DFT results

| compound | space group | method | electron effective mass [m_e] |
|---|---|---|---|
| Mg$_{2}$YSbO$_{6}$ | R3 | r²SCAN+D3(BJ) | 0.46 |